{"formula": "amorphous In-Ga-Zn oxide (In:Ga:Zn = 1:3:2)", "case": "Ga atom (neighbours O at 1.79, 1.82 and 1.86 Å; nearest metal Ga at 2.72 Å; 1.69 Å from the defect) at an O vacancy holding one H (charge 0; as H on metal; the missing O was bonded to 3 Ga; nearest metals Ga at 1.7 Å, Ga at 2.0 Å, Ga at 2.1 Å, Ga at 3.4 Å and Ga at 3.6 Å)", "xc": "HSE06 on r2SCAN geometries", "remark": "not checked against measurements; a learned potential made the glass; this method's Ga and In couplings were 30 to 70% too small in two measured radicals; the isotropic part lacks core polarization; this form is never the stable one in HSE06", "isotropic average Tr(A)/3 of the ⁶⁹Ga hyperfine tensor [MHz]": 792, "⁶⁹Ga hyperfine tensor eigenvalue closest to zero [MHz]": 740, "intermediate-magnitude ⁶⁹Ga A-tensor principal component [MHz]": 743, "largest-magnitude principal component of the gallium-69 hyperfine interaction [MHz]": 893}